DFT results

Within HSE06, cubic CrPd3S4 [P-43m, #215] is found to have a calculated band gap Eg of 0.00 eV.
Within HSE06, C13H18BrNO2 [P21] is found to have a calculated band gap Eg of 5.20 eV.
triclinic C28H34CdN6O10 [P-1, #2] was studied in HSE06, where its calculated band gap Eg equals 4.46 eV.
monoclinic VOF [P2_1/c, #14] was studied in HSE06, where its calculated band gap Eg equals 3.92 eV.